Ca₅MgS₆ [C2/m] by SevenNet-0 (machine-learned potential) (remark: without LO-TO splitting) => highest zone-center phonon 271 cm-1
Ge₂Si₂C [R3m], +2.4% (0001) biaxial strain by DFT (PBEsol) => lowest optical phonon at the zone centre (negative if imaginary) 50.45 cm⁻¹
CdMgSSe [R3m], -1.5% (0001) biaxial strain by DFT (PBEsol) (remark: without LO-TO splitting) => highest zone-center phonon 363 cm-1
In₄Se₃S [R3m] by rVV10 => lowest optical phonon at the zone centre (negative if imaginary) 19.79 cm⁻¹